Computed values

Zn3CdSe3Te in R3m was studied in DFT (LDA), where its Debye characteristic temperature from elastic data equals 239.9 K. niobium vanadium tungsten silicide (NbVWSi6) in Fmm2 was studied in DFT-PBEsol, where its Debye characteristic temperature from elastic data equals 666.4 K. zirconium indium boride (Zr3InB4) in Pmmm was studied in DFT-PBEsol, where its Debye characteristic temperature from elastic data equals 562.2 K. Within DFT-PBEsol, Sr4O2SBr2 in C2/m is found to have a Debye characteristic temperature from elastic data of 171.0 K.